Relaxed structures from a DFT study of the etch step (*O)SiF3 + CH2F2(g) → *OCH2F + SiF4(g) (CH2F2 breaking the last Si-O back bond; once the site has reacted with 1 HF) on α-quartz SiO2(0001) with 9.7 geminal silanols per nm²

They can include metastable forms, forms that only their symmetry keeps from distorting, and reference structures, such as a clean host or a free molecule. Many lattices were held, and may come from another functional. Learned potentials proposed many of the starting structures, and made any amorphous part.

A slab (1 C, 1 F, 29 H, 82 O and 34 Si atoms), relaxed in r2SCAN+rVV10 with the first 56 atoms held:
147
Lattice="12.8783 0 0 -6.4392 11.153 0 0 0 22.5" pbc="T T F"
O 4.898 0.035 6
H 0.004 0.703 6.009
O 0.299 1.628 6
H 8.283 2.296 6.009
O 8.578 3.221 6
H 3.683 3.89 6.009
O 3.978 4.815 6
H -0.916 5.483 6.009
O -0.621 6.408 6
H 7.363 7.076 6.009
O 7.658 8.001 6
H 2.764 8.669 6.009
O 3.058 9.595 6
H -1.836 10.263 6.009
H 6.634 0.006 6.192
H 2.035 1.599 6.192
H 10.314 3.192 6.192
H 5.714 4.786 6.192
H 1.115 6.379 6.192
H -3.484 7.972 6.192
H 4.794 9.565 6.192
O 7.541 0.274 6.441
O 2.942 1.867 6.441
O -1.658 3.46 6.441
O 6.621 5.053 6.441
O 2.022 6.647 6.441
O -2.578 8.24 6.441
O 5.701 9.833 6.441
Si 4.106 0.968 7.098
Si -0.493 2.562 7.098
Si 7.786 4.155 7.098
Si 3.187 5.748 7.098
Si -1.413 7.341 7.098
Si 6.866 8.935 7.098
Si 2.267 10.528 7.098
O 9.677 0.513 7.697
O 5.077 2.107 7.697
O 0.478 3.7 7.697
O 8.757 5.293 7.697
O 4.157 6.887 7.697
O -0.442 8.48 7.697
O -5.042 10.073 7.697
O -0.869 1.538 8.291
O 7.41 3.131 8.291
O 2.81 4.724 8.291
O -1.789 6.317 8.291
O 6.49 7.911 8.291
O 1.891 9.504 8.291
O -2.709 11.097 8.291
Si 10.744 0.739 8.89
Si 6.144 2.333 8.89
Si 1.545 3.926 8.89
Si -3.054 5.519 8.89
Si 5.225 7.113 8.89
Si 0.625 8.706 8.89
Si -3.974 10.299 8.89
O 6.667 0.913 9.449
O 2.054 2.534 9.545
O 10.299 4.108 9.499
O 5.696 5.691 9.483
O 1.089 7.292 9.507
O -3.481 8.886 9.473
O 4.791 10.469 9.473
O 10.05 1.573 10.085
O 5.48 3.154 10.11
O 0.846 4.769 10.083
O 9.133 6.384 10.091
O 4.476 7.928 10.059
O -0.06 9.544 10.088
O -4.655 11.142 10.085
Si 4.413 9.424 10.647
Si 1.74 1.465 10.727
Si 9.996 3.064 10.697
Si 5.423 4.657 10.693
Si 0.823 6.252 10.715
Si -3.757 7.884 10.711
Si -0.107 11.048 10.655
O 4.849 0.164 11.219
O 2.928 9.703 11.217
O 0.255 1.702 11.317
O 8.532 3.281 11.338
O 3.961 4.829 11.357
O -0.605 6.463 11.44
O 7.71 8.228 11.424
O -1.765 3.279 11.847
O 6.555 4.925 11.815
O 1.976 6.463 11.832
O -2.592 8.103 11.806
O 7.389 0.12 11.86
O 2.813 1.613 11.946
O 5.456 9.566 11.854
Si 2.306 10.597 12.413
Si 4.157 0.888 12.476
Si -0.453 2.588 12.466
Si 7.842 4.21 12.472
Si 3.263 5.752 12.485
Si -1.337 7.41 12.531
Si 6.84 9.058 12.509
O 9.802 0.557 12.901
O 0.607 3.685 12.991
O 8.925 5.276 13.001
O 4.335 6.822 13.015
O -5.254 10.38 13.021
O 5.141 1.979 13.145
O -0.284 8.504 13.087
H -5.848 10.96 13.522
O -2.536 10.846 13.562
O -0.844 1.663 13.738
O 7.356 3.337 13.736
O 1.987 9.687 13.709
O 2.802 4.871 13.77
O -1.845 6.602 13.832
O 6.496 8.115 13.776
Si 10.725 0.821 14.216
Si 6.173 2.409 14.32
Si 1.492 4.085 14.28
Si -3.033 5.601 14.306
Si 5.272 7.199 14.288
Si 0.757 8.817 14.286
C -3.213 10.899 14.75
H 2.444 0.505 14.771
O -2.153 4.344 14.86
O 1.486 7.531 14.944
O 4.952 10.674 14.876
O 7.024 1.224 15.019
O 6.033 5.951 14.983
H -3.582 9.906 15.012
O 2.121 2.82 15.11
H 10.314 3.493 15.123
H 4.54 9.814 15.095
H 6.691 0.33 15.246
O 9.866 1.767 15.236
H -0.398 4.834 15.189
H 5.628 5.089 15.205
H 1.024 6.692 15.162
H 8.901 1.605 15.251
O 0.568 5.008 15.259
H 7.965 6.228 15.339
H 3.38 7.841 15.286
O 4.331 8.058 15.315
H 4.358 3.131 15.41
O 5.306 3.326 15.368
O 0.039 9.761 15.414
O 8.93 6.269 15.451
H -0.912 9.726 15.563
F 4.144 0.115 15.768
H 1.604 2.509 15.86

A slab (1 C, 1 F, 29 H, 82 O and 34 Si atoms), relaxed in r2SCAN+rVV10 with the first 56 atoms held:
147
Lattice="12.8783 0 0 -6.4392 11.153 0 0 0 22.5" pbc="T T F"
O 4.898 0.035 6
H 0.004 0.703 6.009
O 0.299 1.628 6
H 8.283 2.296 6.009
O 8.578 3.221 6
H 3.683 3.89 6.009
O 3.978 4.815 6
H -0.916 5.483 6.009
O -0.621 6.408 6
H 7.363 7.076 6.009
O 7.658 8.001 6
H 2.764 8.669 6.009
O 3.058 9.595 6
H -1.836 10.263 6.009
H 6.634 0.006 6.192
H 2.035 1.599 6.192
H 10.314 3.192 6.192
H 5.714 4.786 6.192
H 1.115 6.379 6.192
H -3.484 7.972 6.192
H 4.794 9.565 6.192
O 7.541 0.274 6.441
O 2.942 1.867 6.441
O -1.658 3.46 6.441
O 6.621 5.053 6.441
O 2.022 6.647 6.441
O -2.578 8.24 6.441
O 5.701 9.833 6.441
Si 4.106 0.968 7.098
Si -0.493 2.562 7.098
Si 7.786 4.155 7.098
Si 3.187 5.748 7.098
Si -1.413 7.341 7.098
Si 6.866 8.935 7.098
Si 2.267 10.528 7.098
O 9.677 0.513 7.697
O 5.077 2.107 7.697
O 0.478 3.7 7.697
O 8.757 5.293 7.697
O 4.157 6.887 7.697
O -0.442 8.48 7.697
O -5.042 10.073 7.697
O -0.869 1.538 8.291
O 7.41 3.131 8.291
O 2.81 4.724 8.291
O -1.789 6.317 8.291
O 6.49 7.911 8.291
O 1.891 9.504 8.291
O -2.709 11.097 8.291
Si 10.744 0.739 8.89
Si 6.144 2.333 8.89
Si 1.545 3.926 8.89
Si -3.054 5.519 8.89
Si 5.225 7.113 8.89
Si 0.625 8.706 8.89
Si -3.974 10.299 8.89
O 6.662 0.912 9.448
O 2.038 2.531 9.543
O 10.3 4.101 9.486
O 5.691 5.687 9.48
O 1.098 7.296 9.505
O -3.505 8.877 9.477
O 4.788 10.469 9.467
O 10.047 1.57 10.086
O 5.476 3.153 10.11
O 0.839 4.774 10.077
O 9.146 6.36 10.099
O 4.518 7.94 10.082
O -0.063 9.546 10.088
O -4.646 11.143 10.09
Si 1.731 1.467 10.73
Si 10.003 3.064 10.692
Si 5.42 4.657 10.695
Si 0.809 6.256 10.709
Si -3.788 7.858 10.7
Si 4.465 9.44 10.671
Si -0.09 11.049 10.66
O 4.875 0.17 11.257
O 0.253 1.677 11.341
O 8.542 3.295 11.341
O 2.99 9.686 11.283
O 3.956 4.839 11.357
O -0.633 6.495 11.403
O 7.646 8.093 11.382
O 7.432 0.127 11.837
O -1.754 3.278 11.834
O 6.55 4.915 11.822
O 1.95 6.458 11.842
O -2.642 8.129 11.816
O 5.553 9.651 11.835
O 2.83 1.643 11.922
Si 2.326 10.602 12.441
Si 4.186 0.969 12.47
Si -0.454 2.581 12.48
Si 7.855 4.227 12.472
Si 3.253 5.76 12.485
Si -1.355 7.441 12.504
Si 6.892 9.03 12.483
O 9.814 0.557 12.947
O -5.048 10.257 12.939
O 0.61 3.698 12.959
O 8.927 5.31 12.992
O 4.318 6.843 13.007
O -0.287 8.537 13.031
H -4.092 10.112 12.969
O 5.164 2.073 13.108
O -2.531 10.956 13.603
O 1.934 9.712 13.733
O -0.869 1.73 13.787
O 7.394 3.359 13.754
O 2.797 4.887 13.777
O -1.836 6.635 13.815
O 6.47 8.156 13.772
Si 10.721 0.866 14.266
Si 6.181 2.459 14.315
Si 1.478 4.095 14.26
Si -3.038 5.653 14.297
Si 5.252 7.232 14.28
Si 0.705 8.823 14.277
H 2.38 0.392 14.846
O -2.175 4.401 14.882
C -3.072 11.083 14.872
O 6.978 1.22 14.99
O 6.02 5.995 14.984
O 1.396 7.548 14.989
O 4.88 10.746 15.022
O 2.087 2.833 15.097
H 10.292 3.537 15.113
H 0.967 6.667 15.11
H 4.498 9.856 15.139
O 9.839 1.857 15.234
H -0.425 4.852 15.151
O 0.541 5.038 15.212
H 5.622 5.127 15.201
H 6.55 0.387 15.258
H 8.885 1.662 15.266
H 7.964 6.309 15.318
H 3.35 7.86 15.268
O 4.297 8.085 15.301
H -3.079 10.097 15.342
O 5.336 3.39 15.366
O 8.929 6.37 15.417
O -0.12 9.72 15.384
H 4.414 3.127 15.5
F 4.186 0.751 15.654
H 1.482 2.386 15.696
H -0.234 9.325 16.252

A slab (1 C, 1 F, 29 H, 82 O and 34 Si atoms), relaxed in r2SCAN+rVV10 with the first 56 atoms held:
147
Lattice="12.8783 0 0 -6.4392 11.153 0 0 0 22.5" pbc="T T F"
O 4.898 0.035 6
H 0.004 0.703 6.009
O 0.299 1.628 6
H 8.283 2.296 6.009
O 8.578 3.221 6
H 3.683 3.89 6.009
O 3.978 4.815 6
H -0.916 5.483 6.009
O -0.621 6.408 6
H 7.363 7.076 6.009
O 7.658 8.001 6
H 2.764 8.669 6.009
O 3.058 9.595 6
H -1.836 10.263 6.009
H 6.634 0.006 6.192
H 2.035 1.599 6.192
H 10.314 3.192 6.192
H 5.714 4.786 6.192
H 1.115 6.379 6.192
H -3.484 7.972 6.192
H 4.794 9.565 6.192
O 7.541 0.274 6.441
O 2.942 1.867 6.441
O -1.658 3.46 6.441
O 6.621 5.053 6.441
O 2.022 6.647 6.441
O -2.578 8.24 6.441
O 5.701 9.833 6.441
Si 4.106 0.968 7.098
Si -0.493 2.562 7.098
Si 7.786 4.155 7.098
Si 3.187 5.748 7.098
Si -1.413 7.341 7.098
Si 6.866 8.935 7.098
Si 2.267 10.528 7.098
O 9.677 0.513 7.697
O 5.077 2.107 7.697
O 0.478 3.7 7.697
O 8.757 5.293 7.697
O 4.157 6.887 7.697
O -0.442 8.48 7.697
O -5.042 10.073 7.697
O -0.869 1.538 8.291
O 7.41 3.131 8.291
O 2.81 4.724 8.291
O -1.789 6.317 8.291
O 6.49 7.911 8.291
O 1.891 9.504 8.291
O -2.709 11.097 8.291
Si 10.744 0.739 8.89
Si 6.144 2.333 8.89
Si 1.545 3.926 8.89
Si -3.054 5.519 8.89
Si 5.225 7.113 8.89
Si 0.625 8.706 8.89
Si -3.974 10.299 8.89
O 6.636 0.912 9.473
O 2.047 2.532 9.543
O 10.303 4.104 9.493
O 5.707 5.694 9.483
O 1.092 7.289 9.491
O -3.486 8.883 9.476
O 4.79 10.464 9.457
O 10.061 1.572 10.094
O 5.479 3.161 10.107
O 0.851 4.774 10.087
O 9.137 6.37 10.093
O 4.487 7.93 10.065
O -0.057 9.54 10.096
O -4.659 11.141 10.079
Si 4.438 9.43 10.648
Si 1.735 1.461 10.724
Si 10.019 3.066 10.7
Si 5.436 4.663 10.694
Si 0.825 6.261 10.707
Si -3.78 7.871 10.702
Si -0.113 11.038 10.68
O 2.957 9.702 11.235
O 4.854 0.119 11.297
O 0.254 1.69 11.321
O 8.558 3.282 11.353
O 3.976 4.854 11.362
O -0.602 6.488 11.431
O 7.653 8.151 11.369
O -1.735 3.293 11.84
O 6.57 4.913 11.82
O 1.984 6.497 11.814
O -2.626 8.098 11.813
O 5.501 9.607 11.832
O 7.409 0.121 11.863
O 2.825 1.623 11.925
Si 2.323 10.596 12.422
Si 4.156 0.925 12.501
Si -0.433 2.587 12.474
Si 7.866 4.218 12.478
Si 3.285 5.809 12.468
Si -1.351 7.427 12.52
Si 6.878 9.061 12.472
O 9.81 0.551 12.935
O -5.072 10.307 12.876
O 0.656 3.67 12.978
O 8.944 5.289 13.009
O 4.361 6.89 12.974
O 5.153 2.04 13.109
O -0.301 8.539 13.064
O 1.968 9.676 13.708
O -2.549 10.976 13.688
O -0.847 1.707 13.764
O 7.388 3.345 13.753
O 2.82 4.973 13.777
O -1.823 6.613 13.829
O 6.506 8.188 13.785
H -5.114 10.621 13.787
Si 10.745 0.84 14.239
Si 6.16 2.464 14.305
Si 1.557 4.086 14.251
Si -3.006 5.61 14.31
Si 5.29 7.246 14.262
Si 0.734 8.805 14.271
O -2.124 4.356 14.863
O 6.057 5.988 14.932
O 4.937 10.705 14.947
O 6.925 1.243 15.049
O 2.312 2.861 15.014
O 1.418 7.537 15.001
C -2.81 11.073 15.014
H 10.342 3.503 15.121
H 1 6.652 15.127
H 4.526 9.837 15.118
F 2.236 0.177 15.233
H 6.589 0.335 15.178
O 9.871 1.804 15.241
H 1.864 2.034 15.233
H -0.346 4.785 15.188
O 0.615 4.986 15.239
H 5.641 5.138 15.174
H 8.911 1.644 15.252
H 4.308 3.262 15.273
O 5.272 3.38 15.336
H 7.993 6.263 15.322
H 3.383 7.827 15.268
O 4.327 8.06 15.309
O -0.065 9.723 15.395
H 4.139 0.755 15.512
O 8.955 6.268 15.461
H -2.62 10.117 15.499
H 0.112 9.474 16.308

A slab (1 C, 1 F, 29 H, 82 O and 34 Si atoms), relaxed in r2SCAN+rVV10 with the first 56 atoms held:
147
Lattice="12.8783 0 0 -6.4392 11.153 0 0 0 22.5" pbc="T T F"
O 4.898 0.035 6
H 0.004 0.703 6.009
O 0.299 1.628 6
H 8.283 2.296 6.009
O 8.578 3.222 6
H 3.683 3.89 6.009
O 3.978 4.815 6
H -0.916 5.483 6.009
O -0.621 6.408 6
H 7.363 7.076 6.009
O 7.658 8.001 6
H 2.764 8.669 6.009
O 3.058 9.595 6
H -1.836 10.263 6.009
H 6.634 0.006 6.192
H 2.035 1.599 6.192
H 10.314 3.192 6.192
H 5.714 4.786 6.192
H 1.115 6.379 6.192
H -3.484 7.972 6.192
H 4.794 9.565 6.192
O 7.541 0.274 6.441
O 2.942 1.867 6.441
O -1.658 3.46 6.441
O 6.621 5.054 6.441
O 2.022 6.647 6.441
O -2.578 8.24 6.441
O 5.701 9.833 6.441
Si 4.106 0.968 7.098
Si -0.493 2.562 7.098
Si 7.786 4.155 7.098
Si 3.186 5.748 7.098
Si -1.413 7.342 7.098
Si 6.866 8.935 7.098
Si 2.267 10.528 7.098
O 9.677 0.514 7.697
O 5.077 2.107 7.697
O 0.478 3.7 7.697
O 8.757 5.293 7.697
O 4.157 6.887 7.697
O -0.442 8.48 7.697
O -5.042 10.073 7.697
O -0.869 1.538 8.291
O 7.41 3.131 8.291
O 2.81 4.724 8.291
O -1.789 6.317 8.291
O 6.49 7.911 8.291
O 1.891 9.504 8.291
O -2.709 11.097 8.291
Si 10.744 0.739 8.89
Si 6.144 2.333 8.89
Si 1.545 3.926 8.89
Si -3.054 5.519 8.89
Si 5.224 7.113 8.89
Si 0.625 8.706 8.89
Si -3.974 10.299 8.89
O 6.671 0.914 9.447
O 2.05 2.532 9.542
O 10.3 4.107 9.499
O 5.697 5.692 9.484
O 1.087 7.293 9.509
O -3.481 8.885 9.472
O 4.789 10.47 9.476
O 10.049 1.573 10.085
O 5.479 3.154 10.11
O 0.846 4.768 10.084
O 9.136 6.383 10.093
O 4.48 7.929 10.062
O -0.061 9.545 10.088
O -4.654 11.14 10.088
Si 1.74 1.465 10.727
Si 9.997 3.063 10.697
Si 5.424 4.657 10.694
Si 0.821 6.25 10.715
Si -3.754 7.884 10.711
Si 4.421 9.424 10.654
Si -0.104 11.05 10.653
O 4.854 0.172 11.217
O 2.938 9.696 11.235
O 0.255 1.695 11.321
O 8.534 3.283 11.34
O 3.961 4.831 11.356
O -0.608 6.455 11.44
O 7.714 8.22 11.427
O -1.763 3.278 11.846
O 6.555 4.923 11.817
O 1.974 6.463 11.833
O -2.586 8.108 11.803
O 7.396 0.122 11.855
O 2.816 1.623 11.94
O 5.472 9.573 11.853
Si 2.309 10.602 12.419
Si 4.172 0.92 12.466
Si -0.451 2.588 12.467
Si 7.847 4.217 12.472
Si 3.263 5.753 12.485
Si -1.334 7.411 12.528
Si 6.85 9.053 12.514
O 9.808 0.56 12.905
O 0.609 3.686 12.985
O 8.931 5.289 12.992
O 4.331 6.825 13.016
O -5.23 10.363 13.038
O 5.157 2.031 13.104
O -0.269 8.496 13.077
H -5.817 10.933 13.556
O -2.496 10.901 13.583
O -0.843 1.674 13.746
O 7.373 3.351 13.747
O 1.979 9.705 13.724
O 2.802 4.873 13.771
O -1.845 6.615 13.837
O 6.494 8.112 13.778
Si 10.729 0.825 14.22
Si 6.175 2.424 14.305
Si 1.491 4.087 14.276
Si -3.035 5.61 14.302
Si 5.268 7.2 14.29
Si 0.761 8.811 14.284
H 2.423 0.515 14.738
C -3.157 11 14.776
O -2.157 4.352 14.857
O 1.487 7.524 14.941
O 4.959 10.678 14.88
O 7.005 1.214 14.984
O 6.023 5.952 14.99
O 2.114 2.826 15.113
H 10.309 3.502 15.12
H 1.03 6.676 15.138
H 4.547 9.818 15.097
H -3.42 10.002 15.134
H 6.626 0.346 15.231
H 8.9 1.601 15.248
O 9.864 1.766 15.241
H -0.404 4.839 15.175
O 0.562 5.016 15.247
H 5.62 5.087 15.202
H 7.959 6.232 15.333
H 3.377 7.844 15.287
O 4.327 8.064 15.315
H 4.375 3.105 15.442
O 5.312 3.337 15.361
O 8.924 6.274 15.447
O 0.025 9.748 15.41
F 4.157 0.41 15.738
H -0.857 9.521 15.717
H 1.585 2.497 15.846
